First-principles data

| Compound | Case | Functional | Remark | A_iso(29Si) of the atom with the highest spin population, q = 0 [MHz] |
|---|---|---|---|---|
| N vacancy near the interface of SiO2 on Si3N4 (model 2) | 3-coordinated site (all Si) in amorphous Si3N4, 4.9 Å away from interface 2 | HSE06 hybrid DFT | one site in one model; this method missed its lab check | -153.5 |